According to r2SCAN+rVV10, Mg2ZrI6 (space group P21/m) has a volume per atom of 34 Å^3/atom. At the r²SCAN level, ReAl (space group P4/nmm) shows a volume per atom of 14 Å^3/atom.